{"compound": "O vacancy near the SiO2/GaN interface, polar faces of GaN", "system": "6.1 Å into the amorphous SiO2 from interface 1, the Ga face, (0001), of GaN against SiO2, total charge 0, reaction: Si-Si + a free H atom → Si• + H-Si, or a bridge of H", "method": "r2SCAN", "remark": "one path at one site in one model; the start was held apart, and is no minimum; not checked against measurements", "reaction energy [eV]": -1.97}
{"compound": "(010) β-Ga2O3 hydroxylated to 5.8 bridging and 5.8 terminal OH/nm²", "system": "surface O atom (bonded to H and Ga, and to Hf of the adsorbate; 0.1 Å below the adsorbate-free surface's top heavy atom; one of 2 alike) beside reacted Hf(NMe2)4 (turned into C8H26HfN4 (with H2 from the slab, on O)), coverage 0.73 per nm²", "method": "r2SCAN+rVV10", "remark": "other products may be lower", "bonded O–H distance [Å]": 0.96, "bonded O–Ga distance [Å]": 1.95, "O–Hf bond length to the adsorbate [Å]": 2.20}
{"compound": "hexagonal La2O3", "space_group": "P-3m1", "system": "vanadium-on-La substitution, net spin 1 μB at charge +1 and 2 μB at charge 0", "method": "DD-r2SCAN", "remark": "such values missed their lab check", "vertical emission energy for recombination of a conduction band electron with the defect in charge state +1 [eV]": 1.29, "vertical electron photoionization energy of the defect in charge state 0 [eV]": 4.22}
{"compound": "CaTiO3 (perovskite, 8 f.u. cell, 1 Cd in place of Ca)", "system": "stress-free, space group Pm, pseudocubic axes a ≤ b ≤ c", "method": "LDA", "remark": "the same calculation in PBEsol on the r2SCAN+rVV10 structure missed its lab check", "aa component of the electronic dielectric tensor": 6.38, "ion-clamped dielectric constant along b": 6.41, "clamped-ion dielectric constant in the c direction": 6.28}